We ran rev-vdW-DF2//r2SCAN+rVV10 on the etch step (*O)3Si(OH) + HF(g) + MeOH(g) → (*O)3SiF + CH3OH(g) + H2O(g) (HF replacing OH, with MeOH as the proton's relay) on a-SiO$_{2}$ with 4.1 OH/nm² (initial d(Si–O) = 1.59, 1.61, 1.64, 1.65 Å at one Si site, 1.45 nm² supercell) (remark: not checked against measurements; one patch of a glass that a learned potential made; one site of one small amorphous model; the surface is metastable, as it has a lower form) and found that its combined adsorption energy of the two reactant molecules before reaction (negative = exothermic) is -1.47 eV, its reaction energy from the separated reactants to the separated products is -0.06 eV, its ΔE (separated reactants → separated products, best site) is -0.25 eV and its energy of the adsorbed products relative to the separated reactants, before desorption is -0.85 eV. When the etch step (*Si)(*SiH)SiF2 + HF(g) + HF(g) → (*SiH)SiF3 + *SiH + HF(g) (HF breaking the Si-Si back bond, with a second HF as the proton's relay; once the site has reacted with 1 HF) on Si(110) with a monolayer of H (one on each outermost Si atom) (1.25 nm² supercell) is calculated with HSE06-D3(BJ)//r2SCAN+rVV10 (remark: not checked against measurements), the combined adsorption energy E$_{ads}$ of both molecules in the pre-reaction complex (negative if favourable) is -0.66 eV, the reaction energy from separated reactants to separated products is -1.76 eV, the reaction energy ΔE$_{r}$ (free reactants to adsorbed products, desorption excluded) is -1.84 eV and the desorption energy E$_{des}$ of the volatile product is 0.09 eV.